DFT results

Compound	Symmetry	System	Functional	Remark	Result
rhombohedral Ba3W2O9	R-3c	substitutional Sc impurity at the Ba site, 1 out of 6	HSE	-	substitution energy 2.25 eV
WP2	C2/m	Rh substituting for W, 1 in 12	rev-vdW-DF2	doubtful: it includes the strain energy of another functional's geometry	substitution energy 0.40 eV
CoAsO4	Imma	(110) surface, 6.0 Å film	LDA	-	electron affinity 5.79 eV
triclinic Sc5Cu5O13	P1	substitutional Y impurity at the Sc site (site 3 of 5), doped with 20% yttrium	LDA	doubtful	net spin moment of the cell 0.118 μB; largest spin moment on one atom 0.054 μB
HfV3	Fm-3m	-	PET-OMat-S (machine-learned potential)	doubtful: the cell and its end members may not have kept one structure	energy of mixing from V and Hf in the Im-3m structure 144.5 meV/atom
monoclinic LiMgCl2Br	P21/m	(010) slab, film thickness 5.6 Å	r²SCAN+D3(BJ)	-	ionization potential 7.37 eV
hexagonal MgLa3Bi5	P63/mcm	substitutional Pb impurity at the Bi site (8-fold site), 1 out of 20	r²SCAN+rVV10	-	density of states within about 0.4 eV of the Fermi level 0.539 states/eV per atom
monoclinic Y2O3	-	substitutional Ge impurity at the O site (site 3 of 5), 1 out of 27	MACE-MPA-0 (machine-learned potential)	-	substitution energy 8.88 eV
tetragonal BaMn2Bi2	I4/mmm	(101) slab, film thickness 12.9 Å	GGA-PBEsol	not the ground state	surface energy 0.49 J/m2
cubic ZrRuNiIn	F-43m	-	HSE	-	theoretical band gap 0.00 eV
rhombohedral Au4AgZn2Al	R-3m	neutral missing Au atom (8-fold site), 32-atom host supercell	r²SCAN	-	density of states within about 0.4 eV of the Fermi level 0.266 states/eV per atom
trigonal PdSnF6	P-31c	substitutional Bi impurity at the Pd site, doped with 16.7% bismuth	r²SCAN	-	lattice constant a 5.204 Å; lattice constant c 9.945 Å; mean distance from the doped site to its 6 nearest neighbours 2.272 Å; change in volume per atom 4.837 %
orthorhombic Mn2Sn3Pb	Fmm2	-	GGA-PBEsol	-	density 9.546 g/cm³; mean distance to the nearest neighbour 2.763 Å; lattice constant a 5.393 Å; lattice constant b 9.379 Å; lattice constant c 9.260 Å; mean distance from Sn to its 15 nearest neighbours 3.221 Å
orthorhombic In3NP2	Imm2	(010) slab, film thickness 11.9 Å	r²SCAN	-	surface energy 0.73 J/m2
D022 TaPd3	I4/mmm	-	PBEsol+DMFT	-	largest lasting moment of a d shell in the paramagnet 0.000 μB; largest instantaneous moment of a d shell 0.772 μB
monoclinic Y6P5As	C2/m	-	GGA-PBEsol	-	elastic Debye temperature 418.2 K
monoclinic Zr3Au2Zn4	C2/m	(001) slab, film thickness 14.0 Å	HISS	-	work function 4.26 eV
monoclinic Ba2SrPd9	C2/m	neutral Sr self-interstitial, 36-atom host supercell	HISS	-	density of states within about 0.4 eV of the Fermi level 0.305 states/eV per atom
orthorhombic CaNiGa2	Cmcm	(001) slab, film thickness 17.2 Å	GGA-PBEsol	-	surface energy 1.33 J/m2
RhNi4	I4/mmm	-	r²SCAN	doubtful	volume 11.3 Å³/atom
Ti3Ru2	P4/mmm	(101) surface, 6.0 Å film	HSEsol	doubtful: it includes the strain energy of another functional's geometry	surface energy 3.06 J/m2
rhombohedral HfTiSnS6	R3	-	N12-SX	-	theoretical smallest direct gap 1.635 eV; hole mass (harmonic mean over directions) 0.749 m_e
tetragonal Ba2Ag3Se2S2	I4/mmm	(100) slab, film thickness 9.5 Å	r²SCAN	-	work function 5.04 eV
monoclinic Ca2Rh2Sb	C2/c	(100) slab, film thickness 19.2 Å	optPBE-vdW	-	density of states within about 0.2 eV of the Fermi level 0.374 states/eV per atom